Computed values

The (110) face of Ag$_4$HfSc (#123) (t$_{film}$ = 9.9 Å) was studied in DFT-r2SCAN, where its density of states within about 0.2 eV of the Fermi energy equals 0.659 states/eV per atom.